DFT results

[PET-MAD-S 1.6 (machine-learned potential)] Ga2Rb2SSe3 (space group P1, #1): θD^el = 154.8 K
[GGA-PBEsol] Co2AlSi (space group Fm-3m): θD^el = 617.0 K
[Stillinger-Weber (force field)] Hg2S3Te2Zn3 (space group Cm, #8): θD^el = 235.2 K
[r²SCAN] Mg3Ni4Sr2Zn3 (space group Cmmm, #65): θD^el = 328.6 K